- Se$_{3}$Cl$_{2}$ (space group P2$_{1}$/c), -1.2% [100] uniaxial strain: HSE06@PBE calculated smallest direct gap 2.394 eV